DFT results

Q: What does r2SCAN+D3(BJ) give for neutral Zn(Cu) (site 2 of 6) in monoclinic Cu₈Mg₃Zn in #8 (supercell size: 36 atoms, reference: pure elements) (remark: doubtful: it includes the strain energy of another functional's geometry)?
A: The formation energy is -0.28 eV.

Task: estimate the r2SCAN+SOC result for a neutral Cl vacancy in a sheet of ZrCl (36-atom cell, Zr-rich) (remark: doubtful: it includes the strain energy of another functional's geometry).
Answer: formation energy 0.95 eV

Q: What does PBEsol give for neutral V(Zn) (site 3 of 3) in orthorhombic CdSSeZn in #25 (supercell size: 24 atoms, reference: pure elements)?
A: The formation energy is 3.62 eV.

Task: estimate the r2SCAN result for neutral V(Ta) (3-fold site) in trigonal C₂NbTa in #157 (supercell size: 36 atoms, reference: pure elements).
Answer: formation energy 2.64 eV

Task: estimate the SevenNet-0 (machine-learned potential) result for neutral Sn(As) in tetragonal AsSb₂Sn₃ in #139 (supercell size: 30 atoms, reference: pure elements).
Answer: formation energy 0.17 eV

Task: estimate the rev-vdW-DF2 result for neutral V(Ag) in tetragonal AgCa₂In₈ in #123 (supercell size: 44 atoms, reference: pure elements) (remark: doubtful: it includes the strain energy of another functional's geometry).
Answer: formation energy 0.15 eV

Task: estimate the rVV10 result for a neutral Sn vacancy (site 2 of 3) in Sn3Ge5 in Pmm2 (32-atom cell, Sn-rich) (remark: doubtful: it includes the strain energy of another functional's geometry).
Answer: formation energy 0.45 eV

Task: estimate the HSE06 result for neutral Oᵢ in triclinic Au₁₃Pt₂ in #2 (30-atom supercell, Pt-rich conditions) (remark: doubtful: it includes the strain energy of another functional's geometry).
Answer: formation energy 1.91 eV

Q: What does PET-MAD-S 1.6 (machine-learned potential) give for neutral Nᵢ in cubic In₇Te in #225 (32-atom supercell, Te-rich conditions)?
A: The formation energy is 1.30 eV.

Task: estimate the optB86b-vdW result for neutral V(Pd) in cubic HfPdPtSc in #216 (supercell size: 32 atoms, reference: pure elements) (remark: doubtful: it includes the strain energy of another functional's geometry).
Answer: formation energy 2.02 eV

Task: estimate the PET-MAD-S 1.6 (machine-learned potential) result for neutral Au(Sn) in trigonal AuSn₂Zr₆ in #157 (supercell size: 27 atoms, reference: pure elements).
Answer: formation energy 0.84 eV

Task: estimate the r2SCAN result for neutral V(Y) in monoclinic O₅Y₂Zr in #15 (supercell size: 32 atoms, reference: pure elements).
Answer: formation energy 13.81 eV

Q: What does r2SCAN+SOC give for neutral Hᵢ in rhombohedral As₂In₄NSb in #160 (supercell size: 32 atoms, reference: pure elements) (remark: doubtful: it includes the strain energy of another functional's geometry)?
A: The formation energy is -1.52 eV.

Task: estimate the PBEsol result for neutral V(Rh) (site 2 of 2) in orthorhombic MoRh₂W in #25 (supercell size: 32 atoms, reference: pure elements).
Answer: formation energy 3.58 eV

Task: estimate the r2SCAN+SOC result for neutral V(Ba) (site 2 of 2) in hexagonal BaPdTe in #187 (supercell size: 36 atoms, reference: pure elements) (remark: doubtful: it includes the strain energy of another functional's geometry).
Answer: formation energy 3.76 eV

Q: What does TM give for neutral Ni(Si) in E-phase NiSiTi (supercell size: 24 atoms, reference: pure elements) (remark: doubtful: it includes the strain energy of another functional's geometry)?
A: The formation energy is 2.60 eV.